amorphous As24Ga11.5Te39.3S25.2
functional: HSE06
remark: a learned potential made the glass
calculated gap without tail states: 1.48 eV

Al0.45Ta0.4Si0.15O1.975 glass
functional: HSE06
remark: a learned potential made the glass
calculated gap with tail states: 5.04 eV

Sn0.76Hf0.24O2 glass
functional: r2SCAN
remark: a learned potential made the glass
static dielectric constant: 14.6

amorphous Hf59La41 oxynitride with 21% N
functional: r2SCAN
remark: a learned potential made the glass
static dielectric constant: 22.7

amorphous Ge34Te37Se29
functional: r2SCAN+rVV10
remark: a learned potential made the glass
density: 4.983 g/cm³
Young's modulus: 20.9 GPa
mean coordination: 2.69
mean bond length: 2.542 Å
formation energy: -0.0533 eV/atom

Zr0.56Al0.44OxNy glass (N/(N+O) = 0.44)
functional: r2SCAN+rVV10
remark: a learned potential made the glass
density: 4.631 g/cm³
Young's modulus: 147 GPa
mean coordination of the cations: 5.15
mean bond length: 2.045 Å
formation energy: -2.55 eV/atom

amorphous Bi21Si10Te69 oxide
functional: r2SCAN with HSE06's shift
remark: a learned potential made the glass
calculated Tauc gap: 3.67 eV
refractive index at 633 nm: 2.145

amorphous Al75Mg25 oxynitride with 24% N
functional: r2SCAN with HSE06's shift
remark: a learned potential made the glass
calculated Tauc gap: 4.25 eV
refractive index at 633 nm: 1.767